Computed values

- Li2MgSnTe4 (space group I-4): DFT (PBEsol) (remark: without LO-TO splitting) maximum zone-center phonon frequency (no LO-TO splitting) 332 1/cm
- C<sub>20</sub>H<sub>20</sub>AsF<sub>6</sub>O<sub>4</sub>S<sub>12</sub> (space group P-1, triclinic), at 2 GPa: rVV10 (remark: without LO-TO splitting) maximum zone-center phonon frequency (no LO-TO splitting) 3104 1/cm